Calculated properties

| Formula | Space group | Case | Theory | Result |
|---|---|---|---|---|
| CaNbP | P4/nmm | on the lattice of CaZrP | hybrid DFT (HSE06) | density of states within about 0.2 eV of the Fermi energy 0.690 states/eV per atom |
| Hf2Si3C4Ge | R3m | at 6 GPa | DFT (r2SCAN) | density of states within about 0.2 eV of the Fermi energy 0.279 states/eV per atom |
| Mo2RhCo | Pmmm | +3.6% uniaxial strain along [001] | SCAN+rVV10 | density of states within about 0.2 eV of the Fermi energy 0.571 states/eV per atom; Fermi velocity averaged over the Fermi surface 4.825 10⁵ m/s |
| SrCa2Ga4 | Immm | +3.6% biaxial strain in the (001) plane | HSEsol | density of states within about 0.2 eV of the Fermi energy 0.400 states/eV per atom; strain energy E_s 19.79 meV/atom; mean in-plane stress (negative in compression) 3.134 GPa |
| L10 VIr | - | +3.6% shear strain between [110] and [001] | PBEsol+D3(BJ)-ATM | density of states within about 0.2 eV of the Fermi energy 1.051 states/eV per atom; Fermi velocity averaged over the Fermi surface 4.594 10⁵ m/s; strain energy E_s 9.609 meV/atom; shear stress component 6.460 GPa |
| WMoC2 | Pmm2 | - | DFT (LDA) | density of states within about 0.2 eV of the Fermi energy 0.188 states/eV per atom; Fermi velocity averaged over the Fermi surface 5.263 10⁵ m/s |
| PdAg2 | P-3m1 | on the lattice of PdZn2 | hybrid DFT (HSE06) | density of states within about 0.2 eV of the Fermi energy 0.231 states/eV per atom; Fermi velocity averaged over the Fermi surface 12.22 10⁵ m/s |
| SrGa6 | P4/mmm | - | HSEsol | density of states within about 0.2 eV of the Fermi energy 0.272 states/eV per atom |